## Ni2SiO4 (Fd-3m)
HSE results
net magnetization: 0.57 μB/atom

## Ta3VPt4 (Fmm2)
r²SCAN results
net magnetization: 0.11 μB/atom

## Fe4ZnGa (C2/m), (100)-oriented surface, 10.5 Å thick layer
GGA-PBEsol results
net magnetization: 1.57 μB/atom

## FeRh4Si2 (R-3m), (0001)-oriented surface, 6.6 Å thick layer
r²SCAN results
net magnetization: 0.70 μB/atom

## NiBiO4 (I41md), (110)-oriented surface, 4.7 Å thick layer
WC results
net magnetization: 0.17 μB/atom

## Rb2VF2Cl4 (C2/m)
LDA+U results
net magnetization: 0.11 μB/atom

## La3Mn2N5 (Immm), (100)-oriented surface, 7.2 Å thick layer
BEEF-vdW results
remark: not the ground state
net magnetization: 0.40 μB/atom

## Ti4CrAlN2 (P-6m2), (11-20)-oriented surface, 4.4 Å thick layer
GGA-PBEsol results
net magnetization: 0.00 μB/atom

## Fe6In2SnPb3 (Imm2)
r²SCAN results
remark: not the ground state
net magnetization: 1.25 μB/atom

## VOF (P41212)
r2SCAN+D3(BJ) results
net magnetization: 0.67 μB/atom

## Fe3Pb2Ge (P-6m2)
GGA-PBEsol results
net magnetization: 1.00 μB/atom

## Sc2Co3In (P63/mmc)
DFT-LDA results
remark: doubtful
net magnetization: 0.17 μB/atom

## FeCo5 (P4/mmm), (110)-oriented surface, 10.4 Å thick layer
GGA-PBEsol results
net magnetization: 1.83 μB/atom

## Zr2TaFe (P4mm), (110)-oriented surface, 6.6 Å thick layer
HSE results
net magnetization: 0.13 μB/atom

## LaSnO, (100)-oriented film, film thickness ~10 Å, plane indexed on the ordered lattice, Gd replacing the outermost La atoms
GGA-PBEsol results
net magnetization: 0.93 μB/atom

## V2Pd3 (I4/mmm), (110) surface, 7.6 Å film
r2SCAN+D3(BJ)-ATM results
remark: doubtful: the run may have ended in a false, metastable or unconverged electronic or spin state
net magnetization: 0.89 μB/atom

## La3RhO7 (Cmcm)
HSE results
net magnetization: 0.18 μB/atom

## IrCu, (110)-oriented film, ~8 Å slab cut parallel to {110} of the tetragonal parent structure, with Ni occupying the outermost Cu sites
HSE results
net magnetization: 0.48 μB/atom

## Cs2ReFBr5 (I4mm), (100)-oriented surface, 7.5 Å thick layer
GGA-PBEsol results
remark: not the ground state
net magnetization: 0.33 μB/atom

## NpOs2Si2 (I4/mmm), (100)-oriented surface, 4.1 Å thick layer
PBEsol+SOC results
net magnetization: 0.36 μB/atom

## Co12Cu3Pd (P-6m2)
r²SCAN results
net magnetization: 1.38 μB/atom

## V2WSi6 (C222), (001)-oriented surface, 12.7 Å thick layer
optB86b-vdW results
net magnetization: 0.12 μB/atom

## LaVO3, (100)-oriented film, about 8 Å thick, with selenium in place of the outermost oxygen
GGA-PBEsol results
net magnetization: 0.40 μB/atom

## LaPtNi4 (Cmmm)
r²SCAN results
net magnetization: 0.29 μB/atom

## NpAs2 (P4/nmm), (100)-oriented surface, 7.8 Å thick layer
PBEsol+SOC results
net magnetization: 0.88 μB/atom

## HfIrCoIn (F-43m), (110)-oriented surface, 9.0 Å thick layer
DFT-LDA results
net magnetization: 0.00 μB/atom

## YMnPdSi2 (I-4m2), (100)-oriented surface, 8.0 Å thick layer
optB88-vdW results
net magnetization: 0.66 μB/atom

## Co3Pt2Ni4 (C2/m)
HSE results
remark: doubtful: the cells may be in different spin or electronic states, so their differences needn't come from the stated change
net magnetization: 1.13 μB/atom

## YScMn2CSi2 (Cm), (010)-oriented surface, 5.5 Å thick layer
r2SCAN+rVV10 results
net magnetization: 0.83 μB/atom

## BaEr2NiO5 (Immm)
GGA-PBEsol results
net magnetization: 0.79 μB/atom

## Rh3Ni7 (C2/m)
r²SCAN results
net magnetization: 0.88 μB/atom

## TlMnAsI6 (P312), (11-20)-oriented surface, 14.6 Å thick layer
HSE results
net magnetization: 0.56 μB/atom